Computed values

Compound, Case, Functional, Remark, Oxygen-17 quadrupolar coupling C_Q [MHz]
amorphous InGaZnO4 of low density (5.53 g/cm³), "O atom (bonded to 1 In, 1 Ga and 1 Zn; 2.57 Å from the defect) at an O vacancy holding two H (charge 0; as two H on metals; the missing O was bonded to 3 In and 1 Ga; nearest metals Ga at 1.9 Å, In at 2.3 Å, In at 2.4 Å, In at 2.8 Å and In at 3.6 Å)", HSE06 on r²SCAN geometries, such values missed their lab check; a learned potential made the glass; includes a lasting rearrangement of the glass, 5.08